Simulation summary

Formula; Symmetry; System; Method; Remark; net spin magnetization integrated over the cell [Bohr magnetons]; max. atomic spin moment ms [Bohr magnetons]
ordered MoS₁.₂₅Se₀.₇₅; P3m1; neutral Mo vacancy (site 2 of 4), 36-atom cell; LDA; doubtful; 0.224; 0.037
GaAl5P6; C222; neutral Al-on-P antisite (next to 3 Al and 1 Ga), 24-atom cell; PW91; doubtful: the moment doesn't fit the electron count, so bands are partly filled on this k-mesh; 0.580; 0.062
YSc₂InN₄; I4̄m2; neutral In vacancy, under -0.75% of biaxial strain in the (001) plane, 40-atom cell; GGA-PBEsol; doubtful: the moment doesn't fit the electron count, so bands are partly filled on this k-mesh; 1.491; 0.171
SiC (silicon carbide); P3m1; N atom occupying a C lattice site (site 1 of 5), 1 in 20; HSE; doubtful; 0.500; 0.007
GeBiSb₃Te₇; P3m1; neutral Sb vacancy (site 2 of 3), 36-atom cell; PBEsol0; doubtful; 0.498; 0.035
InGaPAs; R3m; neutral antisite In on the As sublattice, under -0.75% of biaxial strain in the (0001) plane (on the ordered crystal's own axes), 28-atom cell; GGA-PBE; doubtful; 0.258; 0.018
HfSn₂GeO₈; Imm2; Bi atom occupying a Sn lattice site (site 2 of 2), 16.7% Bi; GGA-PBE; doubtful; 0.332; 0.068
Y₂ScAlO₆; R3; neutral Y vacancy (site 2 of 2), 40-atom cell; GGA-PBEsol; -; 2.998; 0.305